{"formula": "MgCo6Si5Ge", "sg": "P-6m2", "xc": "GGA-PBEsol", "remark": "doubtful: the cell and its end members may not have kept one structure", "formation energy referenced to the P6/mmm phases of MgCo6Ge6 and MgCo6Si6 [meV per atom]": 13.05}
{"formula": "MgCo6Si2Ge4", "sg": "P-6m2", "xc": "GGA-PBEsol", "remark": "doubtful: the cell and its end members may not have kept one structure", "formation energy referenced to the P6/mmm phases of MgCo6Ge6 and MgCo6Si6 [meV per atom]": -1.641}